DFT results

With r2SCAN+D3(BJ), we obtain for Pd2CaRaO6 in P3m1 a static dielectric constant ε_0 of 15.